Calculated properties

Within DFT-r2SCAN, an In atom (neighbours O at 2.01, 2.04, 2.11, 2.37 and 2.40 Å; nearest metal In at 3.06 Å; 2.48 Å from the defect) at an O vacancy (charge +2; the missing O was bonded to 3 In; nearest metals In at 2.3 Å, In at 2.5 Å, In at 3.0 Å, In at 3.2 Å and In at 3.5 Å) in amorphous In-Ga-Zn oxide (In:Ga:Zn = 10:1:1) (remark: not checked against measurements; a learned potential made the glass; without the cell's charged background, about 0.2 eV higher per unit of positive charge; with the core hole its sign may differ) is found to have an initial-state In 1s core-level shift (CLS) from the mean In binding energy in the defect-free film of 0.66 eV and an initial-state chemical shift of the In 1s XPS binding energy from the same atom's defect-free value of 0.84 eV. Within TASK, CsCl-type LiPb (remark: not checked against measurements; the lattice has imaginary phonons at 295 K in one or more functionals) is found to have a S_F, summed over both spins of 37.1 Å⁻², a Fermi velocity averaged over the Fermi surface of 17.1 ×10⁵ m/s and a Fermi-level DOS per atom of 0.300 states/(eV atom).